Formula & Space group & Case & Theory & Result \\
\hline
Al & - & - & LDA & electronic density of states near the Fermi level (within about 0.2 eV) 0.399 states/eV per atom; ⟨v$_{F}$⟩ 14.36 10⁵ m/s \\
AlMoB MAB phase (001) & - & thickness t = 4.6 Å & PBEsol & electronic density of states near the Fermi level (within about 0.2 eV) 0.672 states/eV per atom \\
CoGa & - & (110)-oriented film, approximately 12 Å thick, with Hf on the outermost Ga sites & revPBE & electronic density of states near the Fermi level (within about 0.2 eV) 0.641 states/eV per atom; spin polarisation in the vicinity of the Fermi level -3.15 %; largest single-site spin moment (m$_{max}$) 0.150 μ_B \\
PdS$_{2}$ (010) & Pbca, No. 61 & thickness t = 11.2 Å & LDA & electronic density of states near the Fermi level (within about 0.2 eV) 0.281 states/eV per atom \\